Simulation summary

LAK on r2SCAN geometries gives a Ga atom (bonded to 4 O and 1 H; to 5 O without the defect; 1.82 Å from the defect) at an O vacancy holding two H (charge 0; as two H on metals; the missing O was bonded to 1 In and 2 Ga; nearest metals Ga at 2.0 Å, Ga at 2.0 Å, In at 2.4 Å, Zn at 2.9 Å and Zn at 3.0 Å) in glassy InGaZnO4 (remark: such values missed their lab check; a learned potential made the glass) a quadrupole coupling C_Q of ⁷¹Ga of 15.8 MHz.